First-principles data

[PBEsol] Sr2TeF2 (I4/mmm) (remark: without LO-TO splitting): highest zone-center phonon = 287 cm-1
[r2SCAN] InNa2SbIBr5 (P1) (remark: without LO-TO splitting): highest zone-center phonon = 166 cm-1
[r2SCAN] GaSrSb (P3m1) (remark: without LO-TO splitting): highest zone-center phonon = 172 cm-1
[r2SCAN] ordered Na0.5Li0.5ScTe2 (I-4) (remark: without LO-TO splitting): highest zone-center phonon = 257 cm-1
[PET-MAD-S 1.6 (machine-learned potential)] Cu3Ga (Pm-3m) (remark: without LO-TO splitting): highest zone-center phonon = 226 cm-1
[vdW-DF] Rh3In (Pm-3m), on the lattice of Pt3In (remark: without LO-TO splitting): highest zone-center phonon = 166 cm-1
[HISS] CsCl-type RuSi (Pm-3m), +2.25% shear strain between [110] and [001] (remark: without LO-TO splitting): highest zone-center phonon = 265 cm-1
[PET-OMat-S (machine-learned potential)] ZnCuTiMg (F-43m), at 20 GPa (remark: without LO-TO splitting): highest zone-center phonon = 353 cm-1
[PET-OMAD-S (machine-learned potential)] HgMg2O3 (Pmmm) (remark: without LO-TO splitting): highest zone-center phonon = 547 cm-1
[MACE-MPA-0+D3(BJ) (machine-learned potential)] TlIn3H4Se4 (P1) (remark: without LO-TO splitting): highest zone-center phonon = 4195 cm-1
[PBEsol] lead sesquioxide (P2_1/c), at 8 GPa (remark: without LO-TO splitting): highest zone-center phonon = 593 cm-1
[PBEsol] InScS2 (R-3m) (remark: without LO-TO splitting): highest zone-center phonon = 316 cm-1
[PET-MAD-S 1.6 (machine-learned potential)] TiW2SiC4 (P3m1), +2% biaxial strain in the (0001) plane (remark: without LO-TO splitting): highest zone-center phonon = 760 cm-1
[PBEsol] Y2Cu2Te (P-6m2) (remark: without LO-TO splitting): highest zone-center phonon = 247 cm-1
[PBEsol] Ga4Ni3CoGe4 (I-42m), -2.4% uniaxial strain along [110] (remark: without LO-TO splitting): highest zone-center phonon = 271 cm-1
[PBEsol] KLiSSe4 (I-4) (remark: without LO-TO splitting): highest zone-center phonon = 463 cm-1
[PBEsol] ordered Ga0.5Al0.5P0.25Sb0.5As0.25 (C2) (remark: without LO-TO splitting): highest zone-center phonon = 401 cm-1
[HSE12s] PdPb2 (I4/mcm) (remark: without LO-TO splitting): highest zone-center phonon = 140 cm-1
[PBEsol] AgIrTi2 (P4/mmm) (remark: without LO-TO splitting): highest zone-center phonon = 284 cm-1
[HSE06] NbCo4Al (F-43m), -1.5% uniaxial strain along [001] (remark: without LO-TO splitting): highest zone-center phonon = 403 cm-1
[r²SCAN+D3(BJ)] Sn3CdO4 (Amm2), +2% biaxial strain in the (001) plane, other dimensions held (remark: without LO-TO splitting): highest zone-center phonon = 493 cm-1
[r2SCAN] ordered In0.5Ga0.25Al0.25S (I-4) (remark: without LO-TO splitting): highest zone-center phonon = 441 cm-1
[r2SCAN] NbZrGe2Sb2 (P4mm), -3% biaxial strain in the (001) plane, other dimensions held (remark: without LO-TO splitting): highest zone-center phonon = 259 cm-1
[PBEsol] Ga2NbMg (P4/mmm), on the lattice of MgZrGa2 (remark: without LO-TO splitting): highest zone-center phonon = 282 cm-1